DFT results

NaAlSe2 (C2/c); MS1; calculated minimum direct band gap 3.455 eV
BaTiNiAs2 (I-4m2), neutral Ni-on-Ti antisite defect, 25-atom cell, from the pure elements; LDA (remark: doubtful: it includes the strain energy of another functional's geometry); E_form 2.17 eV
KCdBiCl6 (P312), neutral interstitial Cl, 27-atom cell, from the pure elements; r2SCAN+D3(BJ); E_form 0.68 eV
YCoAl2, (001) surface slab, about 14 Å thick, with Si for the outermost Al; HISS; vacuum work function 4.39 eV
HCrO2 (Pc); RS-DDH; calculated largest spacing between adjacent energy levels near the Fermi level 4.074 eV; calculated highest occupied to lowest unoccupied eigenvalue gap 4.074 eV; largest single-site spin moment (m_max) 2.830 μB; vs lab value: HCrO2 (phase not stated): optical gap = 3.0 eV (n-type inner layer of passive film on Cr, pH 8.5 buffer, photocurrent spectroscopy)
Ga7AlP6As2 (Cmm2), Si substituting for As, 1 in 4; HISS (remark: doubtful); total magnetic moment per cell 1 μB
Ba2CdZnO2S2 (P3m1), (11-20) facet, 10.2 Å film; HSE; surface energy per unit area 0.46 J m⁻²
Pb7S2Se2Te3 (C2/m), neutral Se-on-S antisite defect, 42-atom cell, from the pure elements; GGA-PBEsol; E_form 0.02 eV
La3Cu (Pnma), (100) facet, 3.5 Å film; BEEF-vdW; D(E) averaged from about 0.2 eV below to about 0.2 eV above EF 2.266 states/eV per atom
InAlSe3 (Cmc21); PBEsol+D3(BJ) (remark: doubtful: it includes the strain energy of another functional's geometry); E_form -0.60 eV/atom
ZrFe6Ge6 (P6/mmm), (10-11) facet, 11.3 Å film; r²SCAN (remark: not the ground state; doubtful); vacuum work function 4.52 eV
La3Cu2Sn2 (Immm), (100) facet, 8.8 Å film; HSE (remark: doubtful: it includes the strain energy of another functional's geometry); surface energy per unit area 1.06 J m⁻²
CaZn3Ga (I4mm), Sn substituting for Ga, 1 in 5; PET-MAD-S 1.6 (machine-learned potential); substitution energy 0.13 eV
Cu2ZnGeS2Se2 (Pmn21), (010) facet, 13.2 Å film; vdW-DF3-opt1; IP 5.06 eV
LuScO2 (R-3m); MACE-MPA-0 (machine-learned potential); bulk modulus B 113 GPa
Y3In3ZrTe8 (R-3m), La substituting for Y, 1 in 6; r²SCAN; unit cell dimension a 8.734 angstrom; length of lattice vector c 24.13 angstrom; average bond length at the dopant site (6 nearest neighbors) 3.187 angstrom; ΔV_atom/V_atom 1.371 %